{"compound": "K(IF5)2(HF2)", "space_group": "I4/mcm", "method": "r²SCAN + spin-orbit coupling", "hole-band spin splitting [meV]": 0.00, "valence-band linear Rashba/Dresselhaus spin-splitting coefficient [eV Å]": 0.00, "spin splitting of the conduction band [meV]": 0.00, "spin-splitting coefficient α_CB [eV Å]": 0.00}
{"compound": "Na5V2N5", "space_group": "C2/m", "method": "r²SCAN + spin-orbit coupling", "hole-band spin splitting [meV]": 0.00, "valence-band linear Rashba/Dresselhaus spin-splitting coefficient [eV Å]": 0.00, "spin splitting of the conduction band [meV]": 0.00, "spin-splitting coefficient α_CB [eV Å]": 0.00}
{"compound": "C10H16AgF6N4P", "space_group": "C2/c", "method": "r²SCAN + spin-orbit coupling", "hole-band spin splitting [meV]": 0.00, "valence-band linear Rashba/Dresselhaus spin-splitting coefficient [eV Å]": 0.00, "spin splitting of the conduction band [meV]": 0.00, "spin-splitting coefficient α_CB [eV Å]": 0.00}
{"compound": "Tl2SrO4", "space_group": "Pnma", "method": "r²SCAN + spin-orbit coupling", "hole-band spin splitting [meV]": 0.00, "valence-band linear Rashba/Dresselhaus spin-splitting coefficient [eV Å]": 0.00, "spin splitting of the conduction band [meV]": 0.00, "spin-splitting coefficient α_CB [eV Å]": 0.00}
{"compound": "CuTiPSe5", "space_group": "P-1", "method": "r²SCAN + spin-orbit coupling", "hole-band spin splitting [meV]": 0.00, "valence-band linear Rashba/Dresselhaus spin-splitting coefficient [eV Å]": 0.00, "spin splitting of the conduction band [meV]": 0.00, "spin-splitting coefficient α_CB [eV Å]": 0.00}
{"compound": "Mg3(BO3)(OH)2F", "space_group": "Pm", "method": "r²SCAN + spin-orbit coupling", "hole-band spin splitting [meV]": 0.00, "spin splitting of the conduction band [meV]": 0.00}
{"compound": "C13H9FN4O4", "space_group": "P-1", "method": "r²SCAN + spin-orbit coupling", "hole-band spin splitting [meV]": 0.00, "valence-band linear Rashba/Dresselhaus spin-splitting coefficient [eV Å]": 0.00, "spin splitting of the conduction band [meV]": 0.00, "spin-splitting coefficient α_CB [eV Å]": 0.00}
{"compound": "CsKPbCl4", "space_group": "I4mm", "method": "r²SCAN + spin-orbit coupling", "hole-band spin splitting [meV]": 8, "valence-band linear Rashba/Dresselhaus spin-splitting coefficient [eV Å]": 0.35, "spin splitting of the conduction band [meV]": 72, "spin-splitting coefficient α_CB [eV Å]": 1.1}
{"compound": "Ra3Sc2UO9", "space_group": "P-3m1", "method": "r²SCAN + spin-orbit coupling", "hole-band spin splitting [meV]": 0.00, "valence-band linear Rashba/Dresselhaus spin-splitting coefficient [eV Å]": 0.00, "spin splitting of the conduction band [meV]": 0.00, "spin-splitting coefficient α_CB [eV Å]": 0.00}
{"compound": "PbTcO4Cl", "space_group": "C2/m", "method": "r²SCAN + spin-orbit coupling", "hole-band spin splitting [meV]": 0.00, "valence-band linear Rashba/Dresselhaus spin-splitting coefficient [eV Å]": 0.00, "spin splitting of the conduction band [meV]": 0.00, "spin-splitting coefficient α_CB [eV Å]": 0.00}
{"compound": "Pb(N3)Br", "space_group": "Pnma", "method": "r²SCAN + spin-orbit coupling", "hole-band spin splitting [meV]": 0.00, "valence-band linear Rashba/Dresselhaus spin-splitting coefficient [eV Å]": 0.00, "spin splitting of the conduction band [meV]": 0.00, "spin-splitting coefficient α_CB [eV Å]": 0.00}
{"compound": "NaBaAgGeS4", "space_group": "I-4", "method": "r²SCAN + spin-orbit coupling", "hole-band spin splitting [meV]": 0.00, "spin splitting of the conduction band [meV]": 0.00}